DFT results

Within a mean-field microkinetic model on r²SCAN+rVV10//rev-vdW-DF2 (worse than guessing on published processes), thermal ALD of molybdenum by successive exposures of Mo(110) to bis(ethylcyclopentadienyl)molybdenum dihydride and CH$_3$CH(CH$_3$)OH (doses: 10 Pa for 2 s then 100 Pa for 10 s, with 5 s purges) (remark: this model missed its lab check; the precursor already loosens a ligand as it lands; the model has no sink for the precursor's carbon, so any that stays limits growth; no growth of Mo, with solid MoC favoured; that may be false, as this functional puts deposition too far uphill) is found to have a net Mo atom uptake per ALD cycle at 200 °C of 0.00 atoms/nm².